Formula  Space group  Theory  Result  experiment
Sr₂Nb₅O₉  P4/mmm, no. 123  r²SCAN+rVV10  density 6.32 g/cm3; energy above the convex hull of competing phases 12 meV per atom; crystal binding energy relative to isolated atoms 6.81 eV atom⁻¹; DOS at the Fermi level 0.14 per eV per atom  -
CsInW₂O₈  P3̄, no. 147  r²SCAN  density 5.17 g/cm3; energy above the convex hull of competing phases 23 meV per atom; crystal binding energy relative to isolated atoms 5.74 eV atom⁻¹  -
ordered KNa₀.₅Li₀.₅SO₄  P3, no. 143  r²SCAN  density 2.76 g/cm3; energy above the convex hull of competing phases 33 meV per atom; crystal binding energy relative to isolated atoms 4.36 eV atom⁻¹  -
LiMg₂AlO₄  Cmmm, no. 65  r²SCAN  density 3.50 g/cm3; energy above the convex hull of competing phases 11 meV per atom; crystal binding energy relative to isolated atoms 5.45 eV atom⁻¹  -
BaCdBiAs  I4/mmm, no. 139  r²SCAN+rVV10  density 7.36 g/cm3; energy above the convex hull of competing phases 16 meV per atom; crystal binding energy relative to isolated atoms 3.08 eV atom⁻¹; DOS at the Fermi level 0.08 per eV per atom  -
Th3RuAl3Si2  P-62m  r²SCAN  density 8.16 g/cm3; crystal binding energy relative to isolated atoms 5.59 eV atom⁻¹; DOS at the Fermi level 0.516 per eV per atom  -
SrHg₂Cd  Fm3̄m, no. 225  GGA-PBEsol  density 10.00 g/cm3; DOS at the Fermi level 0.52 per eV per atom  -
Os₂Ir₇C  P6̄m2, no. 187  r²SCAN  density 21.62 g/cm3; energy above the convex hull of competing phases 170 meV per atom; crystal binding energy relative to isolated atoms 7.21 eV atom⁻¹; DOS at the Fermi level 0.79 per eV per atom  -
magnesium metaphosphate  C2/c, no. 15  r²SCAN+rVV10  density 2.91 g/cm3; energy above the convex hull of competing phases 6 meV per atom; crystal binding energy relative to isolated atoms 5.52 eV atom⁻¹  MgP2O6 (amorphous): density = 2.43 g/cm³ (melt-quenched glass)
FeP₃  Pnma, no. 62  r²SCAN  density 4.38 g/cm3; energy above the convex hull of competing phases 36 meV per atom; crystal binding energy relative to isolated atoms 4.05 eV atom⁻¹; DOS at the Fermi level 0.07 per eV per atom  -
Li₃Cu₂SbO₆  C2/m, no. 12  r²SCAN  density 5.23 g/cm3; energy above the convex hull of competing phases 36 meV per atom; crystal binding energy relative to isolated atoms 4.23 eV atom⁻¹  -
NaAsP₂Se₃S₃  R3, no. 146  r²SCAN  density 3.27 g/cm3; energy above the convex hull of competing phases 8 meV per atom; crystal binding energy relative to isolated atoms 3.12 eV atom⁻¹  -